Computed values

WMo₂O₆(001) surface (P4₂/mnm), 4.0 Å thick film
functional: r²SCAN+rVV10
surface energy: 1.84 J/m²

Pb₃CdSeTe₃(010) surface (Amm2), 22.0 Å thick film
functional: PET-OMat-S (machine-learned potential)
remark: doubtful: the cell's symmetry or starting geometry may have kept it from a lower structure
surface energy: 0.31 J/m²

V₆W₅Mo(001) surface (Immm), 6.4 Å thick film
functional: PBEsol
surface energy: 3.32 J/m²

Pd₈SnAs₂(100) surface (P1̄), 13.4 Å thick film
functional: r²SCAN+D3(BJ)-ATM
surface energy: 1.43 J/m²

SrCo2GeP (I4mm), (100) surface, 5.7 Å film
functional: r²SCAN
surface energy: 1.51 J/m²

Hf6AgSb2 (P-62m), (10-10) surface, 20.0 Å film
functional: SevenNet-l3i5 (machine-learned potential)
surface energy: 1.03 J/m²

Co₂Cu₅(100) surface (Immm), 3.7 Å thick film
functional: r²SCAN
surface energy: 2.02 J/m²

Ag₂AsS₃(010) surface (Imm2), 11.4 Å thick film
functional: r²SCAN+D3(BJ)-ATM
remark: doubtful: it includes the strain energy of another functional's geometry
surface energy: 0.35 J/m²

ScZrRuIn(110) surface (P4mm), 4.5 Å thick film
functional: PET-MAD-S 1.6 (machine-learned potential)
surface energy: 1.37 J/m²

Hf₄NiGe₄(110) surface (C2/m), 13.8 Å thick film
functional: HSE06
remark: doubtful: it includes the strain energy of another functional's geometry
surface energy: 2.21 J/m²

PdAg2 (I4/mmm), (001) surface, 5.9 Å film
functional: LDA
surface energy: 1.34 J/m²

Y₂ScZr₃N₆(010) surface (C2/m), 4.9 Å thick film
functional: HISS+SOC
remark: doubtful: it includes the strain energy of another functional's geometry
surface energy: 2.77 J/m²

CoCuAl₃(112̄0) surface (R3m), 6.8 Å thick film
functional: PBEsol
surface energy: 1.35 J/m²

Mn₃FeNi₂(110) surface (P4/mmm), 6.0 Å thick film
functional: PBEsol
remark: doubtful
surface energy: 2.25 J/m²

Y₂Co₂Zn(100) surface (Immm), 4.0 Å thick film
functional: r²SCAN
surface energy: 1.33 J/m²

Cd2HgTe3 (Cc), (010) surface, 13.8 Å film
functional: Stillinger-Weber (force field)
surface energy: 0.50 J/m²

PdGaO₂(112̄0) surface (R3̄m), 8.8 Å thick film
functional: HSE06
remark: doubtful: it includes the strain energy of another functional's geometry
surface energy: 1.26 J/m²

Ca₃RhCu(100) surface (Pmmn), 12.6 Å thick film
functional: r²SCAN+SOC
remark: doubtful: it includes the strain energy of another functional's geometry
surface energy: 0.88 J/m²

Cs2TaBr6 (Fm-3m), (110) surface, 15.1 Å film
functional: r²SCAN
surface energy: 0.11 J/m²

ScAlGe(001) surface (I4/mmm), 13.7 Å thick film
functional: PBEsol
surface energy: 0.99 J/m²

Mg₂Cd₂S₃Te(112̄0) surface (P3m1), 4.2 Å thick film
functional: r²SCAN+D3(BJ)
surface energy: 0.46 J/m²

Zr₂Ti₃Si₄(010) surface (P2₁/c), 10.2 Å thick film
functional: HSE06
remark: doubtful: it includes the strain energy of another functional's geometry
surface energy: 2.55 J/m²

LiSrZnF₆(112̄0) surface (P312), 7.7 Å thick film
functional: r²SCAN+D4+SOC
remark: doubtful: it includes the strain energy of another functional's geometry
surface energy: 0.56 J/m²

Sc₄Pd₂AuGa(101̄0) surface (R3̄m), 4.0 Å thick film
functional: r²SCAN
surface energy: 1.43 J/m²